Calculated properties

MS2 gives PbHgS2 in P3m1 a hole mass (harmonic mean over directions) of 0.334 m_e.
DFT (PBEsol) predicts that Cu4TiTeS3 in Cm (remark: doubtful) has a hole mass (harmonic mean over directions) of 0.889 m_e.
DFT (PBEsol) gives Al2CTe in I-42d a hole mass (harmonic mean over directions) of 0.408 m_e, a shear modulus (Hill average) of 52.39 GPa, a Young's modulus (Hill average) of 132.6 GPa, an elastic constant C11 of 152.3 GPa and an elastic constant C12 of 55.29 GPa.
DFT (PBEsol) gives MgCd2S3 in P3m1 (+2.4% biaxial strain in the (0001) plane) a hole mass (harmonic mean over directions) of 0.441 m_e, an energy relative to the unstrained cell of 8.131 meV/atom and a mean in-plane stress, positive in tension of 2.366 GPa.